Computed values

Compound; Case; Functional; Remark; Result
the gas-phase reaction SiHMe3 + NH3 → SiMe3(NH2) + H2; -; transition-state theory on ωB97M-V//PBE0-D3(BJ); "not checked against measurements; the barrier from the reactants' complex may be much higher"; "lg(k′/s⁻¹) at 200 °C and 100 Pa coreactant partial pressure, pseudo-first-order -16.7; lg(k′/s⁻¹) at 300 °C and 100 Pa coreactant partial pressure, pseudo-first-order -13.3; lg(k′/s⁻¹) at 400 °C and 100 Pa coreactant partial pressure, pseudo-first-order -10.9"
gas-phase reaction Zr(OEt)4 + HF → ZrF(OEt)3 + EtOH; -; transition-state theory on r2SCAN-D4//PBE0-D3(BJ); "not checked against measurements; the saddle lies below the separated products; the reactants first form a complex; the barrier from the reactants' complex may be much higher"; lg(k′/s⁻¹) at 400 °C and 100 Pa coreactant partial pressure, pseudo-first-order 6.6
the gas-phase reaction NbF5 + SiH4 → NbHF4 + SiH3F; -; transition-state theory on ωB97M(2)//PBE0-D3(BJ); not checked against measurements; "lg(k′/s⁻¹) at 200 °C and 100 Pa coreactant partial pressure, pseudo-first-order -5.6; lg(k′/s⁻¹) at 300 °C and 100 Pa coreactant partial pressure, pseudo-first-order -4.1; lg(k′/s⁻¹) at 400 °C and 100 Pa coreactant partial pressure, pseudo-first-order -3.0"
gas-phase reaction As(NEt2)3 + H2O → As(NEt2)2(OH) + HNEt2; -; transition-state theory on ωB97M(2)//PBE0-D3(BJ); "not checked against measurements; the barrier from the reactants' complex may be much higher"; "lg(k′/s⁻¹) at 200 °C and 100 Pa coreactant partial pressure, pseudo-first-order -6.4; lg(k′/s⁻¹) at 300 °C and 100 Pa coreactant partial pressure, pseudo-first-order -5.0; lg(k′/s⁻¹) at 400 °C and 100 Pa coreactant partial pressure, pseudo-first-order -4.0"
gas-phase reaction Y(MeCp)3 + H2O → Y(MeCp)2(OH) + MeCpH; -; transition-state theory on PBE0-D3(BJ); "not checked against measurements; the saddle lies below the separated products; the barrier from the reactants' complex may be much higher"; "lg(k′/s⁻¹) at 200 °C and 100 Pa coreactant partial pressure, pseudo-first-order 2.5; lg(k′/s⁻¹) at 300 °C and 100 Pa coreactant partial pressure, pseudo-first-order 2.6; lg(k′/s⁻¹) at 400 °C and 100 Pa coreactant partial pressure, pseudo-first-order 2.7"
the gas-phase reaction MoOBr3 + NH3 → MoOBr2(NH2) + HBr; -; transition-state theory on ωB97M-V//PBE0-D3(BJ); "not checked against measurements; the barrier from the reactants' complex may be much higher"; "lg(k′/s⁻¹) at 200 °C and 100 Pa coreactant partial pressure, pseudo-first-order -3.2; lg(k′/s⁻¹) at 300 °C and 100 Pa coreactant partial pressure, pseudo-first-order -2.2; lg(k′/s⁻¹) at 400 °C and 100 Pa coreactant partial pressure, pseudo-first-order -1.5"
gas-phase reaction Ti(C5Me5)(OMe)3 + H2 → Ti(C5Me5)H(OMe)2 + MeOH; -; transition-state theory on ωB97M(2)//PBE0-D3(BJ); not checked against measurements; "lg(k′/s⁻¹) at 200 °C and 100 Pa coreactant partial pressure, pseudo-first-order -11.0; lg(k′/s⁻¹) at 300 °C and 100 Pa coreactant partial pressure, pseudo-first-order -8.5; lg(k′/s⁻¹) at 400 °C and 100 Pa coreactant partial pressure, pseudo-first-order -6.7"
the gas-phase reaction WF5 + NH3 → WF4(NH2) + HF; -; transition-state theory on PBE0-D3(BJ)//ωB97M-V; "not checked against measurements; the reactants first form a complex; the barrier from the reactants' complex may be much higher"; "lg(k′/s⁻¹) at 200 °C and 100 Pa coreactant partial pressure, pseudo-first-order 3.1; lg(k′/s⁻¹) at 300 °C and 100 Pa coreactant partial pressure, pseudo-first-order 2.9; lg(k′/s⁻¹) at 400 °C and 100 Pa coreactant partial pressure, pseudo-first-order 2.8"
gas-phase reaction Y(NMe2)3 + NH3 → Y(NH2)(NMe2)2 + HNMe2; -; transition-state theory on ωB97M(2)//PBE0-D3(BJ); "not checked against measurements; the saddle lies below the separated products; the reactants first form a complex; the barrier from the reactants' complex may be much higher"; lg(k′/s⁻¹) at 400 °C and 100 Pa coreactant partial pressure, pseudo-first-order 6.5
gas-phase reaction FeCp2 + NH3 → FeCp(NH2) + CpH; -; transition-state theory on PBE0-D3(BJ); "not checked against measurements; the products need a change of spin; the barrier from the reactants' complex may be much higher"; "lg(k′/s⁻¹) at 200 °C and 100 Pa coreactant partial pressure, pseudo-first-order -19.3; lg(k′/s⁻¹) at 300 °C and 100 Pa coreactant partial pressure, pseudo-first-order -15.2; lg(k′/s⁻¹) at 400 °C and 100 Pa coreactant partial pressure, pseudo-first-order -12.3"
the gas-phase reaction Hf(OEt)4 + H2S → Hf(OEt)3(SH) + EtOH; -; transition-state theory on ωB97M-V//PBE0-D3(BJ); "not checked against measurements; the saddle lies below the separated products; the barrier from the reactants' complex may be much higher"; "lg(k′/s⁻¹) at 200 °C and 100 Pa coreactant partial pressure, pseudo-first-order -0.5; lg(k′/s⁻¹) at 300 °C and 100 Pa coreactant partial pressure, pseudo-first-order -0.2; lg(k′/s⁻¹) at 400 °C and 100 Pa coreactant partial pressure, pseudo-first-order 0.0"
gas-phase reaction SiH3(NSi2H6) + NH3 → SiH2(NH2)(NSi2H6) + H2; NSi2H6: disilylamido; transition-state theory on CCSD(T)//PBE0-D3(BJ); "not checked against measurements; the barrier from the reactants' complex may be much higher"; "lg(k′/s⁻¹) at 200 °C and 100 Pa coreactant partial pressure, pseudo-first-order -14.7; lg(k′/s⁻¹) at 300 °C and 100 Pa coreactant partial pressure, pseudo-first-order -11.7; lg(k′/s⁻¹) at 400 °C and 100 Pa coreactant partial pressure, pseudo-first-order -9.6"
gas-phase reaction Mg(NEt2)2 + NH3 → Mg(NH2)(NEt2) + HNEt2; -; transition-state theory on CCSD(T)//PBE0-D3(BJ); "not checked against measurements; the saddle lies below the separated products; the reactants first form a complex; the barrier from the reactants' complex may be much higher"; "lg(k′/s⁻¹) at 200 °C and 100 Pa coreactant partial pressure, pseudo-first-order 6.8; lg(k′/s⁻¹) at 300 °C and 100 Pa coreactant partial pressure, pseudo-first-order 6.0; lg(k′/s⁻¹) at 400 °C and 100 Pa coreactant partial pressure, pseudo-first-order 5.4"
gas-phase reaction ScCp3 + HF → ScCp2F + CpH; -; transition-state theory on r2SCAN-D4//PBE0-D3(BJ); "not checked against measurements; the reactants first form a complex; the barrier from the reactants' complex may be much higher; at the collision or kT/h limit"; lg(k′/s⁻¹) at 400 °C and 100 Pa coreactant partial pressure, pseudo-first-order 6.9
the gas-phase reaction SiMe3(NEt2) + HF → SiMe2F(NEt2) + CH4; -; transition-state theory on PBE0-D3(BJ); "not checked against measurements; the barrier from the reactants' complex may be much higher"; "lg(k′/s⁻¹) at 200 °C and 100 Pa coreactant partial pressure, pseudo-first-order -12.2; lg(k′/s⁻¹) at 300 °C and 100 Pa coreactant partial pressure, pseudo-first-order -9.7; lg(k′/s⁻¹) at 400 °C and 100 Pa coreactant partial pressure, pseudo-first-order -8.0"
gas-phase reaction Mn(MeCp)(CO)3 + HF → MnF(CO)3 + MeCpH; -; transition-state theory on CCSD(T)//PBE0-D3(BJ); "not checked against measurements; the saddle lies below the separated products; a large T1 diagnostic; the barrier from the reactants' complex may be much higher"; "lg(k′/s⁻¹) at 200 °C and 100 Pa coreactant partial pressure, pseudo-first-order -17.5; lg(k′/s⁻¹) at 300 °C and 100 Pa coreactant partial pressure, pseudo-first-order -13.9; lg(k′/s⁻¹) at 400 °C and 100 Pa coreactant partial pressure, pseudo-first-order -11.4"